Simulation summary

When a Se substitutional on I in a sheet of RhClI2 (1 in 16) is calculated with LDA (remark: doubtful), the calculated widest band gap in the vicinity of the Fermi level is 0.684 eV. When the (11-20) surface of CsGeBiBr6 in P312 (14.5 Å film) is calculated with PET-MAD-S 1.6 (machine-learned potential), the γ_surf is 0.13 J/m^2. When Hf2AgZn2 in P4/mbm, no. 127 is calculated with r2SCAN+SOC, the average DOS within approximately ±0.4 eV of the Fermi level is 0.563 states/eV per atom. When YbCuPbSe3 in Cmcm is calculated with r²SCAN, the a is 4.005 Å, the unit-cell edge length b is 13.62 Å and the c-axis lattice parameter is 10.64 Å. We ran r²SCAN on Li14Cu2O9 in P-3, no. 147 and found that its E_f is -1.71 eV per atom. We ran SevenNet-l3i5 (machine-learned potential) on Cl substituting for Se (site 2 of 3) in Pb3SnSSe3 in Pmm2 (1 in 12) and found that its substitutional energy is -0.48 eV. We ran HSE on a Bi substitutional on Si (next to 1 Ir, 7 Nb and 1 Si) in Nb2IrSi2 in C2/m, no. 12 (1 in 12) and found that its average DOS within approximately ±0.4 eV of the Fermi level is 0.336 states/eV per atom. When SrScSb(100) surface in P4/nmm, no. 129 (9.0 Å film) is calculated with r2SCAN+SOC, the work function is 3.26 eV. We ran mBEEF on Ta2CSb2 in R-3m, no. 166 and found that its average DOS within approximately ±0.4 eV of the Fermi level is 0.435 states/eV per atom. We ran LDA on a Cl substitutional on S (4-fold site) in Zr5S8 in R-3m, no. 166 (1 in 32) (remark: doubtful: the cells may differ in a second way, such as a distortion that only some of them made, so their differences needn't come from the stated change) and found that its average DOS within approximately ±0.4 eV of the Fermi level is 0.381 states/eV per atom. When a two-dimensional (2D) nanosheet of Ni5SnSe2 in I4/mmm, no. 139 (1 layer) is calculated with r²SCAN, the calculated bandgap energy is 0.00 eV. When Y5Ir2Sb in I4/mcm, no. 140 is calculated with GGA-PBEsol, the compression modulus is 70 GPa.